DFT results

## Ba2InReO6 (Fm-3m)
r²SCAN results
absorption of a small sphere in water (400 to 700 nm): 0.35 μm²/μm³
absorption of a small sphere in water (700 to 1350 nm): 0.56 μm²/μm³

## Zr2MoIn (P4/mmm)
r²SCAN results
absorption of a small sphere in water (400 to 700 nm): 8.4 μm²/μm³
absorption of a small sphere in water (700 to 1350 nm): 4.6 μm²/μm³